MgIr4B4 (P42/n), (150) surface by DFT (r2SCAN) -> electron work function 4.93 eV
La4Ir (1 0 1) (I4_1/amd) by DFT-PBEsol -> electron work function 2.79 eV
Y2Ir2Ga (1 0 1) (Immm) by DFT (r2SCAN) -> electron work function 3.12 eV
Mn3Fe2 (R-3m), (10-17) surface by DFT (r2SCAN) -> electron work function 3.90 eV
ZnZr8N4 (1 0 0) (I4/m) by DFT-PBEsol -> electron work function 3.53 eV
ErPt7 (Fm-3m), (110) surface by DFT (r2SCAN) -> electron work function 4.72 eV
La3PtSn (1 0 2) (Pnma) by DFT (r2SCAN) -> electron work function 3.10 eV
MnP-type rhodium monoarsenide (1 0 1) by r²SCAN+rVV10 -> electron work function 5.16 eV
Pd5Ge (0 2 3) (C2/m) by RPBE -> electron work function 4.80 eV
CdHf2N3 (0 0 1) (Pnma) by DFT (r2SCAN) -> electron work function 3.12 eV
Hf3ZnN (0 1 0) (Cmcm) by DFT (r2SCAN) -> electron work function 4.55 eV
YHf3N4 (0001) (R-3m) by DFT (r2SCAN) -> electron work function 3.60 eV
Ta2W5 (11-20) (R-3m) by DFT (LDA) -> electron work function 4.98 eV
BiPdTe (2 0 1) (P2_13) by DFT (r2SCAN) -> electron work function 4.60 eV
Sc4As3Se (Cmmm), (201) surface by r²SCAN+rVV10 -> electron work function 3.71 eV
YWB4 (0 0 1) (Immm) by DFT (r2SCAN) -> electron work function 4.93 eV
Zr4TaAl3 (I4/mcm), (111) surface by DFT (r2SCAN) -> electron work function 3.91 eV
Ti2Ga (11-20) (P6_3/mmc) by DFT (r2SCAN) -> electron work function 4.36 eV
LaIn2Te4 (R-3m), (0001) surface by rev-vdW-DF2 -> electron work function 4.39 eV
Sr2Pd2Sb (1 1 -1) (C2/c) by r²SCAN+rVV10 -> electron work function 3.06 eV
Pd8Au2Hg (0 1 0) (C2/m) by DFT (r2SCAN) -> electron work function 5.10 eV
ZrCuZn5 (P4/mmm), (112) surface by DFT (r2SCAN) -> electron work function 4.03 eV
MgNi2Si2 (1 1 3) (Cmcm), non-spin-polarized by DFT (r2SCAN) -> electron work function 4.32 eV
MnGa2 (1 1 1) (P4/mmm) by DFT (r2SCAN) -> electron work function 4.48 eV
BaAl2Ge2 (Pnma), (001) surface by DFT (r2SCAN) -> electron work function 2.91 eV
Ti2Be3Zn (21-30) (P6_3/mmc) by DFT (r2SCAN) -> electron work function 4.21 eV
orthorhombic tricopper germanide (1 0 0) by DFT-PBEsol -> electron work function 4.86 eV; vs expt.: Cu3Ge (Pmmn): work function = 4.47 eV (epitaxial film on sapphire, average value, Kelvin probe force microscopy)
Mo5B3 (1 0 2) (I4/mcm) by DFT (r2SCAN) -> electron work function 4.41 eV
MgTiPt2 (1 1 0) (Fm-3m) by DFT (r2SCAN) -> electron work function 4.23 eV
CaY2Ga6 (30-32) (P6/mmm) by DFT (r2SCAN) -> electron work function 3.88 eV
AgGaAl2 (R-3m), (10-17) surface by DFT (r2SCAN) -> electron work function 4.33 eV
La3Pd4P4 (1 1 4) (Immm) by DFT (r2SCAN) -> electron work function 3.43 eV